Computed values

## In4N2PAs [No. 6]
r2SCAN results
softest optical mode frequency at q = 0 (negative if unstable): 43.33 cm⁻¹

## ScAg [Cmcm]
HSE06 results
softest optical mode frequency at q = 0 (negative if unstable): 89.90 cm⁻¹

## KInRuH6 [No. 149]
mTASK results
remark: doubtful
m_h* (harmonic average over directions): 2.929 m0

## AgRu7 [No. 123], on the lattice of AgCu7
SevenNet-0 (machine-learned potential) results
remark: without LO-TO splitting
highest Γ-point phonon frequency: 301 cm⁻¹

## CoPdNi4 [No. 10]
EAM (force field) results
max. Γ phonon freq. (computed cell): 298.8 cm⁻¹
mixing energy relative to CoNi2 and PdNi2 in the I4/mmm structure: 10.11 meV atom⁻¹

## trigonal lithium niobate, +2% biaxial strain in the (0001) plane, other dimensions held
HSE06 results
calculated bandgap: 5.0 eV
experiment: unstrained LiNbO3 (R3c): band gap 4.0 eV (approximate)

## W3CrSi2C6 [No. 156]
PBEsol results
net magnetization: 0.1 μB per atom

## γ′-NbCo3
HSE06 results
formation energy per atom: 0.3 eV/atom
experiment: NbCo3 (phase not stated): formation enthalpy -14.1 kcal/mol (298 K)